DFT results

1. an SnS-type monolayer of Si2SSe (Si and S above, Si and Se below), relaxed from a polar start: DFT-LDA (remark: not checked against measurements; another form is lower than the polar one) lattice constant along the armchair axis 4.055 Å, lattice constant along the zigzag axis 3.619 Å, thickness between its outer atomic planes 2.39 Å, polar displacement of the metals along the armchair axis 0.393 Å, electrostatic potential step (vacuum above minus below) -0.068 V